DFT results

RPBE on rescaled PBEsol geometries gives a free-standing 1.1 nm thick (110) film of Ni (Fm3̄m) (9-atomic-layer film with current flowing along [11̄0] at 300 K) (remark: not checked against measurements) a ballistic Landauer conductance per width of 22.1 G₀/nm, a ballistic Landauer conductance per cross-sectional area G/A of 1.52 ×10¹⁵ S/m², an area-normalized ballistic conductance relative to bulk of 0.871, a conductivity relative to bulk at the same constant relaxation time of 0.852 and a G↑/(G↑ + G↓) in the ballistic limit (↑ = majority spin) of 35 %. PBEsol on rescaled r²SCAN geometries predicts that a free-standing 2.35 nm thick (112) film of Al₃Hf (I4/mmm) (D0₂₂ structure, 10 atomic layers, 300 K, current along [111̄]) (remark: not checked against measurements) has a ballistic Landauer conductance per width of 10.3 G₀/nm, a ballistic Landauer conductance per cross-sectional area G/A of 0.340 ×10¹⁵ S/m², an area-normalized ballistic conductance relative to bulk of 0.701 and a conductivity relative to bulk at the same constant relaxation time of 0.419. PBEsol + non-self-consistent spin-orbit coupling on rescaled r²SCAN geometries gives a free-standing 0.83 nm thick (110) film of OsSi (Pm-3m) (4 atomic layers, 300 K, current along [1-10]) (remark: not checked against measurements) a ballistic Landauer conductance per width of 5.90 G₀/nm, a ballistic Landauer conductance per cross-sectional area G/A of 0.550 ×10¹⁵ S/m², an area-normalized ballistic conductance relative to bulk of 1.61 and a conductivity relative to bulk at the same constant relaxation time of 0.982. RPBE on rescaled r²SCAN geometries predicts that a free-standing 0.85 nm thick (110) film of OsAl (Pm3̄m) (4-atomic-layer film with current flowing along [001] at 300 K) (remark: not checked against measurements) has a ballistic electrical conductance per unit width with a rigid -0.2 eV shift of the Fermi level of 12.1 G₀/nm, a ballistic electrical conductance per unit width with a rigid -0.1 eV shift of the Fermi level of 11.8 G₀/nm, a ballistic electrical conductance per unit width with a rigid +0.1 eV shift of the Fermi level of 12.8 G₀/nm and a ballistic electrical conductance per unit width with a rigid +0.2 eV shift of the Fermi level of 12.4 G₀/nm. PBEsol on rescaled r²SCAN geometries predicts that a free-standing 1.19 nm thick (111) film of Au (Fm3̄m) (5 atomic planes, ordered array of 6.8 N adatoms per nm² on the upper surface, at 300 K, current flow in the [101̄] direction) (remark: not checked against measurements) has a ballistic electrical conductance per unit width with a rigid -0.2 eV shift of the Fermi level of 8.37 G₀/nm, a ballistic electrical conductance per unit width with a rigid -0.1 eV shift of the Fermi level of 8.68 G₀/nm, a ballistic electrical conductance per unit width with a rigid +0.1 eV shift of the Fermi level of 8.32 G₀/nm and a ballistic electrical conductance per unit width with a rigid +0.2 eV shift of the Fermi level of 7.88 G₀/nm. PBEsol + non-self-consistent spin-orbit coupling on rescaled r²SCAN geometries predicts that a free-standing 1.03 nm thick (0001) film of Pd₂Al₃ (P3̄m1) (10-atomic-layer slab, both surfaces Al-terminated, unrelaxed spacing of 1.02 Å to the subsurface Pd layer, T = 300 K, transport along [112̄0]) (remark: not checked against measurements) has a ballistic electrical conductance per unit width with a rigid -0.2 eV shift of the Fermi level of 7.85 G₀/nm, a ballistic electrical conductance per unit width with a rigid -0.1 eV shift of the Fermi level of 6.91 G₀/nm, a ballistic electrical conductance per unit width with a rigid +0.1 eV shift of the Fermi level of 6.98 G₀/nm and a ballistic electrical conductance per unit width with a rigid +0.2 eV shift of the Fermi level of 6.99 G₀/nm. RPBE on rescaled r²SCAN geometries gives a free-standing 0.41 nm thick (100) film of Ta₂Si (I4/mcm) (4-atomic-layer slab, Si termination on both surfaces, 300 K, current ∥ [001]) (remark: not checked against measurements) a ballistic Landauer conductance per width of 4.56 G₀/nm, a ballistic Landauer conductance per cross-sectional area G/A of 0.852 ×10¹⁵ S/m², an area-normalized ballistic conductance relative to bulk of 1.72 and a conductivity relative to bulk at the same constant relaxation time of 1.91. PBEsol on rescaled r²SCAN geometries gives a free-standing 1.76 nm thick (100) film of TaN (Fm-3m) (8 atomic layers, 300 K, current along [011]) (remark: not checked against measurements) a ballistic electrical conductance per unit width with a rigid -0.2 eV shift of the Fermi level of 27.3 G₀/nm, a ballistic electrical conductance per unit width with a rigid -0.1 eV shift of the Fermi level of 27.3 G₀/nm, a ballistic electrical conductance per unit width with a rigid +0.1 eV shift of the Fermi level of 27.6 G₀/nm and a ballistic electrical conductance per unit width with a rigid +0.2 eV shift of the Fermi level of 27.5 G₀/nm. PBEsol on rescaled r²SCAN geometries gives a free-standing 2.97 nm thick (110) film of AuAl2 (Fm-3m) (14 atomic layers, 300 K, current along [1-10]) (remark: not checked against measurements) a ballistic electrical conductance per unit width with a rigid -0.2 eV shift of the Fermi level of 25.1 G₀/nm, a ballistic electrical conductance per unit width with a rigid -0.1 eV shift of the Fermi level of 25.3 G₀/nm, a ballistic electrical conductance per unit width with a rigid +0.1 eV shift of the Fermi level of 24.2 G₀/nm and a ballistic electrical conductance per unit width with a rigid +0.2 eV shift of the Fermi level of 22.9 G₀/nm. RPBE on rescaled r²SCAN geometries predicts that a free-standing 1.3 nm thick (110) film of Al3Sc (Pm-3m) (9 atomic layers, both faces Al-terminated, with 4.2 F atoms/nm² adsorbed in an ordered layer on the top face, 300 K, current along [001]) (remark: not checked against measurements) has a ballistic Landauer conductance per width of 9.42 G₀/nm, a ballistic Landauer conductance per cross-sectional area G/A of 0.555 ×10¹⁵ S/m², an area-normalized ballistic conductance relative to bulk of 0.966, a conductivity relative to bulk at the same constant relaxation time of 0.666 and a fraction of the adsorbate-free film's ballistic conductance along the same lattice direction of 0.914. PBEsol + non-self-consistent spin-orbit coupling on rescaled r²SCAN geometries predicts that a free-standing 0.67 nm thick (101) film of Os₂Al₃ (I4/mmm) (11-layer slab, Al-terminated on both sides, outermost Al–Al interlayer spacing 0.59 Å before relaxation, transport along [010] at 300 K) (remark: not checked against measurements) has a ballistic Landauer conductance per width of 5.20 G₀/nm, a ballistic Landauer conductance per cross-sectional area G/A of 0.604 ×10¹⁵ S/m², an area-normalized ballistic conductance relative to bulk of 1.07 and a conductivity relative to bulk at the same constant relaxation time of 0.680. PBEsol + non-self-consistent spin-orbit coupling on rescaled r²SCAN geometries predicts that a free-standing 0.49 nm thick (100) film of PtAl₂ (Fm3̄m) (3-atomic-layer slab, Al termination on both surfaces, 300 K, current ∥ [011]) (remark: not checked against measurements) has a ballistic Landauer conductance per width of 4.56 G₀/nm, a ballistic Landauer conductance per cross-sectional area G/A of 0.719 ×10¹⁵ S/m², an area-normalized ballistic conductance relative to bulk of 0.840 and a conductivity relative to bulk at the same constant relaxation time of 0.784. r2SCAN meta-GGA gives a free-standing 0.46 nm thick (010) film of RhSi (Pnma) (3 atomic layers, 300 K, current along [001]) (remark: not checked against measurements; magnetic here, unlike the bulk, perhaps spuriously; functionals differ widely on its moments) a ballistic electrical conductance per unit width with a rigid -0.2 eV shift of the Fermi level of 3.58 G₀/nm, a ballistic electrical conductance per unit width with a rigid -0.1 eV shift of the Fermi level of 3.18 G₀/nm, a ballistic electrical conductance per unit width with a rigid +0.1 eV shift of the Fermi level of 3.04 G₀/nm and a ballistic electrical conductance per unit width with a rigid +0.2 eV shift of the Fermi level of 2.59 G₀/nm.